With PBEsol on HSE06 geometries, we obtain for the hydrogen-nitrogen pair (H<sub>i</sub>–N<sub>O</sub>) in ferroelectric orthorhombic hafnium oxide (charge -1, spin 1/2, on the O site with 3 Hf at a mean 2.10 Å, about C1 symmetry, nucleus: O with 3 Hf at 2.02 to 2.18 Å, 3.59 Å from the atom with the most spin) (remark: this charge is never the stable one; the electron may be partly the host's own) a ¹⁷O hyperfine coupling (A<sub>xx</sub> + A<sub>yy</sub> + A<sub>zz</sub>)/3 of -18.6 MHz, an electron–nuclear dipolar coupling constant T for ¹⁷O (A∥ = A<sub>iso</sub> + 2T) of -3.85 MHz, a ¹⁷O nuclear quadrupole coupling e²Qq/h of 1.50 MHz and a Voronoi atomic spin population ρ of 0.063 electrons.
With HSE, we obtain for the zirconium-germanium pair (Zr<sub>Al</sub>–Ge<sub>Al</sub>) in α-alumina (space group R-3c) (charge -1, spin 1/2, about C3 symmetry, nucleus: O with 2 Al at 1.78 to 1.79 Å and 1 Zr at 2.02 Å, 2.63 Å from the atom with the most spin, mean of 3 alike) a ¹⁷O hyperfine coupling (A<sub>xx</sub> + A<sub>yy</sub> + A<sub>zz</sub>)/3 of 0.63 MHz, an electron–nuclear dipolar coupling constant T for ¹⁷O (A∥ = A<sub>iso</sub> + 2T) of -2.59 MHz, a ¹⁷O nuclear quadrupole coupling e²Qq/h of -3.62 MHz, a quadrupolar asymmetry parameter η<sub>Q</sub> of 0.47, a Voronoi atomic spin population ρ of 0.019 electrons and a spin-up minus spin-down p occupation in the atom's PAW sphere of 0.007 electrons.